PBEsol predicts that the MgZnO₂ (100) surface (#65) (d_slab = 7.8 Å) has a mean distance to the nearest neighbour of 1.895 Å, a distance between the film's outermost nuclei of 6.811 Å and a shortest distance between two atoms of 1.879 Å. rev-vdW-DF2 gives a sheet of BN (Fmm2) (1 layer) a mean distance to the nearest neighbour of 1.450 Å, a height between the outermost atoms of 0.000 Å and a lattice constant a of 2.511 Å. PBE+D3(BJ) predicts that a 2D sheet of Al₂SeS (#156) (2-layer slab) has a mean distance to the nearest neighbour of 2.383 Å, a height between the outermost atoms of 12.75 Å and a mean spacing of the layers of 7.839 Å. PBEsol gives the W₃Ni (111) surface (#221) (d_slab = 4.5 Å) a mean distance to the nearest neighbour of 2.586 Å, a distance between the film's outermost nuclei of 2.183 Å and a shortest distance between two atoms of 2.575 Å. PBEsol gives the (110) surface of CoPd2Ni (Pmm2) (4.3 Å film) a mean distance to the nearest neighbour of 2.439 Å, a distance between the film's outermost nuclei of 2.227 Å and a shortest distance between two atoms of 2.350 Å. PBE gives a (100) thin film of In₂AlN₃ (slab thickness of about 10 Å, indexed in the ordered cell, In atoms nearest the surface replaced with Sb) a mean distance to the nearest neighbour of 1.984 Å, a height between the outermost atoms of 8.840 Å and a distance from a replaced site to the nearest atom of the rest of the film of 2.087 Å. PBE+D3(BJ) predicts that a sheet of Bi2Te3-type In2Te3 (R-3m) (2 layers) has a mean distance to the nearest neighbour of 2.935 Å, a height between the outermost atoms of 16.31 Å and a mean spacing of the layers of 9.399 Å. PBEsol predicts that the GePbCSn (112̄0) surface (#160) (d_slab = 4.1 Å) has a mean distance to the nearest neighbour of 2.252 Å, a distance between the film's outermost nuclei of 3.251 Å and a shortest distance between two atoms of 2.097 Å. PBEsol predicts that the Cu (110) surface (d_slab = 5.1 Å) has a mean distance to the nearest neighbour of 2.459 Å, a distance between the film's outermost nuclei of 3.604 Å and a shortest distance between two atoms of 2.459 Å. PBEsol gives the HfZrSe₄ (100) surface (#119) (d_slab = 5.3 Å) a mean distance to the nearest neighbour of 2.528 Å, a distance between the film's outermost nuclei of 3.376 Å and a shortest distance between two atoms of 2.471 Å. PBE predicts that a (110) thin film of SiO₂ (≈12 Å thick, O → Se substitution at the outermost O sites) has a mean distance to the nearest neighbour of 1.662 Å, a height between the outermost atoms of 13.74 Å and a distance from a replaced site to the nearest atom of the rest of the film of 2.081 Å. PBE predicts that the Fe₂CoPd (110) surface (#123) (d_slab = 7.8 Å) has a mean distance to the nearest neighbour of 2.459 Å, a distance between the film's outermost nuclei of 5.900 Å and a shortest distance between two atoms of 2.377 Å.